Simulation summary

C on O's site next to a vacancy of O in HfO2 (Pca21) (charge +1, spin 1/2, on the O site with 4 Hf at a mean 2.18 Å and the O site with 4 Hf at a mean 2.18 Å, about C1 symmetry, nucleus: O with 3 Hf at 2.02 to 2.21 Å, 2.51 Å from the atom with the most spin) was studied in DD-PBE0 on HSE06 geometries (remark: this charge is never the stable one; the electron may be partly the host's own), where its isotropic ¹⁷O hyperfine coupling a equals -40.5 MHz, its axial ¹⁷O hyperfine coupling b (A∥ = a + 2b) equals -12.2 MHz, its quadrupole coupling eQVzz/h of ¹⁷O equals 1.96 MHz and its net spin on the atom (in its Voronoi cell) equals 0.078 electrons.
Within transition-state theory on HSE06-D3(BJ)//r2SCAN+rVV10 with a CCSD(T) cluster correction, the reaction O-H* + O-Al(OMe)2* → (O)2Al(OMe)* + MeOH (later ligand exchange; following O-H* + Al(OMe)3 → O-Al(OMe)2* + MeOH; the grafted Al is bonded to one O and one OH of the surface) on amorphous SiO2 with 4.1 × 10¹⁴ OH groups/cm² (1.45 nm² cell) (remark: r2SCAN+rVV10 missed its lab check on barriers; one patch of a glass that a learned potential made; the products lie above the transition state) is found to have a log10 of the rate constant of crossing the barrier in s⁻¹ (100 °C) of 11.6, a log10 of the rate constant of crossing the barrier in s⁻¹ (200 °C) of 11.9 and a log10 of the rate constant of crossing the barrier in s⁻¹ (300 °C) of 12.1.